DFT results

Compound & Symmetry & Case & Functional & Remark & Result \\
\hline
Pd2AgCu5 & I4/mmm & - & DFT (PBEsol) & - & average DOS within approximately ±0.4 eV of the Fermi level 0.352 states/eV per atom \\
Ir₂Hf₂Ca & I4/mmm & - & r2SCAN+SOC & - & average DOS within approximately ±0.4 eV of the Fermi level 0.561 states/eV per atom \\
BiLa₂Te & R3̄m & Te-site Br, 1-in-7 replacement & BLYP & - & average DOS within approximately ±0.4 eV of the Fermi level 0.577 states/eV per atom \\
AlAg & P3̄ & - & r2SCAN meta-GGA & - & average DOS within approximately ±0.4 eV of the Fermi level 0.199 states/eV per atom \\
MgSc2Zn & P4mm & Ga substituting for Zn, 1 in 8 & DFT (PBEsol) & - & average DOS within approximately ±0.4 eV of the Fermi level 0.964 states/eV per atom \\
ScCu9Ga2 & R-3m & Al substituting for Ga, 1 in 8 & DFT (PBEsol) & - & average DOS within approximately ±0.4 eV of the Fermi level 0.476 states/eV per atom \\
SnCrO₂ & P6₃/mmc & neutral Sn monovacancy, 32-atom simulation cell & DFT (PBEsol) & doubtful & average DOS within approximately ±0.4 eV of the Fermi level 0.342 states/eV per atom; spin polarization near E_F 64.51 % \\
Bi₂Pt₇CaP₂ & I4/mmm & neutral antisite Ca on the Bi sublattice, 24-atom simulation cell & r2SCAN meta-GGA & - & average DOS within approximately ±0.4 eV of the Fermi level 0.344 states/eV per atom \\
Mo₃Nb₂Ta & Pmma & - & optB88-vdW & - & average DOS within approximately ±0.4 eV of the Fermi level 0.731 states/eV per atom \\
SnRu₅Sc₆ & C2/m & Sc-site Lu (9-fold site), 1-in-12 replacement & HSE06 hybrid DFT & - & average DOS within approximately ±0.4 eV of the Fermi level 0.301 states/eV per atom \\
LaMg₈Ca₃ & R3m & Mg-site Cu (site 1 of 4), 1-in-32 replacement & HISS & - & average DOS within approximately ±0.4 eV of the Fermi level 0.576 states/eV per atom \\
Sc6SbSe5 & C2/m & Te substituting for Se (site 1 of 3), 1 in 20 & BEEF-vdW & - & average DOS within approximately ±0.4 eV of the Fermi level 0.635 states/eV per atom \\